{"compound": "aqueous cleavage of the Si-N bond of Si(OPO(OH)2)(OH)2-NHSiH3 (a cluster model of nitride in phosphoric acid) by HF with H3PO4", "system": "3 further explicit waters, etchant at 1 mol/L, its parts already together, associative path", "method": "r2SCAN-D4/SMD//B3LYP-D4", "remark": "this method missed its lab check", "Gibbs energy of the reactant complex relative to the separated reactants (25 °C) [kJ/mol]": -13.9, "Gibbs energy of the first transition state relative to the separated reactants (Si-O forms, 25 °C) [kJ/mol]": 12.6, "Gibbs energy of the first intermediate relative to the separated reactants (adduct, 25 °C) [kJ/mol]": -20.6, "Gibbs energy of the second transition state relative to the separated reactants (Si-F forms and H transfer, 25 °C) [kJ/mol]": 4.6, "Gibbs energy of the second intermediate relative to the separated reactants (adduct, 25 °C) [kJ/mol]": -54.7, "Gibbs energy of the third transition state relative to the separated reactants (Si-O breaks, 25 °C) [kJ/mol]": -4.6}
{"compound": "splitting of the silicon–hydrogen bond of SiH(SiH₃)₂–H (a cluster mimicking silicon) by the F⁻ anion in water", "system": "6 further explicit waters, etchant at 1 mol/L, associative path", "method": "r2SCAN-D4/SMD//B3LYP-D4", "remark": "this method missed its lab check", "Gibbs energy of the reactant complex relative to the separated reactants (25 °C) [kJ/mol]": 24.2, "Gibbs energy of the first transition state relative to the separated reactants (Si-F forms, 25 °C) [kJ/mol]": 59.2, "Gibbs energy of the intermediate relative to the separated reactants (adduct, 25 °C) [kJ/mol]": 55.1, "Gibbs energy of the second transition state relative to the separated reactants (Si-H breaks and H transfer, 25 °C) [kJ/mol]": 94.9, "Gibbs energy of the product complex relative to the separated reactants (25 °C) [kJ/mol]": -8.5}
{"compound": "SiF₂–NH linkage (Si–N) in the cyclic silicon nitride cluster SiF₂NH(SiH₂NH) cleaved by HF together with H₃O⁺ in aqueous solution", "system": "3 further explicit waters, etchant at 1 mol/L, its parts already together, associative path", "method": "DLPNO-CCSD(T)/CBS//B3LYP-D4 plus ωB97M-V/SMD solvation", "remark": "this method missed its lab check", "Gibbs energy of the reactant complex relative to the separated reactants (25 °C) [kJ/mol]": 25.6, "Gibbs energy of the first intermediate relative to the separated reactants (adduct, 25 °C) [kJ/mol]": -85.5, "Gibbs energy of the second intermediate relative to the separated reactants (adduct, 25 °C) [kJ/mol]": -83.5, "Gibbs energy of the product complex relative to the separated reactants (25 °C) [kJ/mol]": -143.4}
{"compound": "H₃O⁺-assisted cleavage of the Si–O bond by H₃PO₄ in water for the Si(OSiH₃)₂(OH)-OSiH₃ cluster model of SiO₂", "system": "3 further explicit waters, etchant at 1 mol/L, its parts already together, associative path", "method": "ωB97M-V/C-PCM//B3LYP-D4", "remark": "this method missed its lab check", "Gibbs energy of the reactant complex relative to the separated reactants (25 °C) [kJ/mol]": 40.8, "Gibbs energy of the first transition state relative to the separated reactants (Si-O forms, 25 °C) [kJ/mol]": 72.5, "Gibbs energy of the first intermediate relative to the separated reactants (adduct, 25 °C) [kJ/mol]": 69.3, "Gibbs energy of the second transition state relative to the separated reactants (H transfer, 25 °C) [kJ/mol]": 88.7, "Gibbs energy of the second intermediate relative to the separated reactants (adduct, 25 °C) [kJ/mol]": 76.1, "Gibbs energy of the third intermediate relative to the separated reactants (adduct, 25 °C) [kJ/mol]": 72.7}
{"compound": "wet-etch step hydrolysing the Si-H bond of SiH(GeH₃)₂-H (SiGe cluster model) with water and assisting H₃PO₄", "system": "3 further explicit waters, etchant at 1 mol/L, direct path with no adduct", "method": "ωB97M-V/C-PCM//B3LYP-D4", "remark": "this method missed its lab check", "Gibbs energy of the reactant complex relative to the separated reactants (25 °C) [kJ/mol]": 37.3, "Gibbs energy of the transition state relative to the separated reactants (Si-O forms, Si-H breaks and 4 H transfers, 25 °C) [kJ/mol]": 149.0, "Gibbs energy of the product complex relative to the separated reactants (25 °C) [kJ/mol]": -18.6}
{"compound": "the aqueous oxidation of the Si-Si bond of SiH(OH)-Si on an edge of a ten-atom cage cut from silicon and capped with H, as on a (100) face (a cluster model of silicon) by H2O2 with F⁻", "system": "3 further explicit waters, etchant at 1 mol/L, its parts already together, multistep oxidation", "method": "PBE0-D3(BJ)/SMD//B3LYP-D4", "remark": "this method missed its lab check", "Gibbs energy of the reactant complex relative to the separated reactants (25 °C) [kJ/mol]": 4.4, "Gibbs energy of the first transition state relative to the separated reactants (Si-O forms and 2 H transfers, 25 °C) [kJ/mol]": 61.7, "Gibbs energy of the intermediate relative to the separated reactants (adduct, 25 °C) [kJ/mol]": 48.5, "Gibbs energy of the second transition state relative to the separated reactants (Si-O forms, Si-Si breaks, O-O breaks and 2 H transfers, 25 °C) [kJ/mol]": 47.4, "Gibbs energy of the product complex relative to the separated reactants (25 °C) [kJ/mol]": -467.8}